When the gas-phase reaction CH3F → CH2F + H is calculated with RPBE//PBE0-D3(BJ) (remark: not checked against measurements), the ΔH_rxn at 298 K is 394.8 kJ mol⁻¹.
When the gas-phase abstraction Ru(C2H5)Cp(CO)2 + OH → Ru(C2H4)Cp(CO)2 + H2O is calculated with r2SCAN-D4//ωB97X-D3(BJ) (remark: the same calculation in ωB97M-V missed its lab check on transition metals' reaction enthalpies), the heat of reaction ΔH at 298 K is -118.9 kJ mol⁻¹.
When the gas-phase reaction SiCl3(CH2CH2CH3) + Si(OCH3)(OSiH3)3 → Si(OSiH3)3(OSiCl2(CH2CH2CH3)) + CH3Cl (second reactant: a molecular model of a methoxy group; surface modeled: silica) is calculated with PW6B95-D3(BJ)//ωB97X-D3(BJ) (remark: not checked against measurements), the heat of reaction ΔH at 298 K is -72.4 kJ mol⁻¹.
When the gas-phase reaction Al(CH3CH(CH2)CH3)2(CH3) → AlH(CH3CH(CH2)CH3)(CH3) + CH3C(CH2)CH3 is calculated with optB88-vdW//PBE0-D3(BJ) (remark: the same calculation in ωB97M-V missed its lab check), the ΔH_rxn at 298 K is 92.8 kJ mol⁻¹.
We ran PBE0-D3(BJ)//ωB97X-D3(BJ) on the gas-phase reaction C6H5NH2 + Si(OCH3)(OSiH3)3 → CH3OH + Si(OSiH3)3(NHC6H5) (second reactant: a molecular model of a methoxy group; surface modeled: silica) (remark: not checked against measurements) and found that its heat of reaction ΔH at 298 K is 35.8 kJ mol⁻¹.
We ran r2SCAN-D4//PBE0-D3(BJ) on the gas-phase reaction SiH(NMe2)3 + NH3 → Si(NH2)(NMe2)3 + H2 and found that its heat of reaction at 298 K (ΔH, negative if exothermic) is -57.5 kJ mol⁻¹.
When the gas-phase protolysis SiCl(CH3)3 + N2H4 → SiCl(CH3)2(NHNH2) + CH4 is calculated with ωB97M-V//ωB97X-D3(BJ), the heat of reaction ΔH at 298 K is -65.6 kJ mol⁻¹, the reaction Gibbs energy ΔrG at 100 °C and 1 bar is -60.8 kJ mol⁻¹, the reaction Gibbs energy ΔrG at 200 °C and 1 bar is -59.3 kJ mol⁻¹, the reaction Gibbs energy ΔrG at 300 °C and 1 bar is -57.7 kJ mol⁻¹ and the reaction Gibbs energy ΔrG at 400 °C and 1 bar is -56.0 kJ mol⁻¹.
We ran PBE0-D3(BJ)//ωB97X-D3(BJ) on gas-phase H2 activation by Co(CH2CHCH2)(CO)2 through oxidative addition to yield CoH2(CH2CHCH2)(CO)2 (remark: the same calculation in ωB97M-V missed its lab check on transition metals' reaction enthalpies; a species has a lower, rearranged form) and found that its heat of reaction ΔH at 298 K is 29.9 kJ mol⁻¹.